Calculated properties

formula	space group	case	theory	result
cubic ZrPd3	Pm-3m, #221	(111) face	RPA, on RPBE's structures	adsorption energy of H in the RPA -0.56 eV
CaNi2Fe(PO4)3	Imma	-	r2SCAN+U	calculated band gap 2.40 eV
CuInAl4S8	F-43m	-	DFT (r2SCAN)	volume 18.4 Å³/atom
monoclinic Zn3TeS2	Cc, #9	Al dopant on a Zn site (Al_Zn)	the study of a defect (r2SCAN, against HSE06's band edges)	defect's formation energy in mid-gap, under the growth that favours it 0.09 eV